| Compound | Space group | Theory | Remark | Result |
|---|---|---|---|---|
| hexagonal C6N6O3 | P63/m, hexagonal | LDA | - | hole mass (harmonic mean over directions) 5.440 m_e |
| tetragonal Al2Ga2InAs5 | I-4m2, tetragonal | PBEsol | - | hole mass (harmonic mean over directions) 0.117 m_e; shear modulus (Hill average) 37.38 GPa; Young's modulus (Hill average) 94.66 GPa; elastic constant C11 124.8 GPa; elastic constant C12 26.96 GPa |
| rhombohedral Al4NP3 | R3m, rhombohedral | r2SCAN | - | hole mass (harmonic mean over directions) 0.407 m_e |
| rhombohedral Sn3ZrS8 | R-3m, rhombohedral | MS-B86bl | - | hole mass (harmonic mean over directions) 1.033 m_e |
| trigonal SnTiS4 | P3m1, trigonal | LDA | - | hole mass (harmonic mean over directions) 0.205 m_e |
| cubic Al2RuZr | F-43m, cubic | PBEsol | - | hole mass (harmonic mean over directions) 0.451 m_e; shear modulus (Hill average) 41.90 GPa; Young's modulus (Hill average) 115.6 GPa; elastic constant C11 173.0 GPa; elastic constant C12 152.0 GPa |
| triclinic PtSn3S4Se2Te2 | P1, triclinic | r2SCAN+D3(BJ) | doubtful | hole mass (harmonic mean over directions) 0.759 m_e |
| tetragonal KRb3Te2 | P-4m2, tetragonal | TASK | doubtful | hole mass (harmonic mean over directions) 3.290 m_e |